Calculated properties

| formula | system | functional | remark | result |
|---|---|---|---|---|
| Si vacancy with added 4 H near the interface of pseudomorphic Si0.75Ge0.25 on Si(001) | in the Si0.75Ge0.25, 3.4 Å away from interface 1 | r2SCAN | one site in one model; not checked against measurements | passivation reaction energy relative to H2 molecules, with the Fermi level at Si0.75Ge0.25 midgap (negative if exothermic) -2.38 eV |
| H-decorated O vacancy near the interface of amorphous HfO2 on amorphous SiO2 | 2.7 Å from interface 1 on the amorphous HfO2 side | HISS | one site in one model; includes a wider rearrangement of the stack; a lower structure may be missing; the passivant doesn't stay bonded at the defect; a nearby site is lower; a lower state of another sort isn't counted; not checked against measurements | ΔE_pass relative to H2 molecules, EF at mid-gap of a-HfO2 (negative = exothermic) -0.07 eV |
| O vacancy with added 2 H near the interface of SiO2 on Si(001) (model 2) | 0.2 Å from interface 1 on the amorphous SiO2 side | HSE06 | one site in one model; not checked against measurements | energy change on passivation, with atoms exchanged with H2 molecules and the Fermi level at the centre of the silicon band gap (negative if energy is released) -1.12 eV |
| complex of one oxygen vacancy and 2 hydrogen atoms near the interface of amorphous Al2O3 with the β-Ga2O3(-201) substrate | distance into β-Ga2O3 from interface 1: 3.3 Å | HISS | one site in one model; includes a wider rearrangement of the stack; its depth differs with its charge; not checked against measurements | passivation reaction energy (negative if exothermic) exchanging atoms with H2 molecules (Fermi level at mid-gap of β-Ga2O3) -1.49 eV |